Computed values

MACE-MPA-0 (machine-learned potential) run on Ni3Sn2Sb2 (C2/m) finished: bulk modulus = 98 GPa
MACE-MPA-0 (machine-learned potential) run on Ca3CO (Pm-3m) finished: bulk modulus = 45 GPa
SevenNet-0 (machine-learned potential) run on Sc2TaNbO8 (P2) finished: bulk modulus = 165 GPa
PBEsol run on Zn3CdSn2O8 (Pm) finished: bulk modulus = 145 GPa
MACE-MPA-0 (machine-learned potential) run on InGa5As6 (Pm) finished: bulk modulus = 59 GPa
PBE+D3(BJ) run on MgZnAsCl (P3m1) finished: bulk modulus = 30 GPa
SevenNet-0 (machine-learned potential) run on SnSiO4 (P21) finished: bulk modulus = 20 GPa
PBEsol run on Ca2SnGe (Amm2) finished: bulk modulus = 46 GPa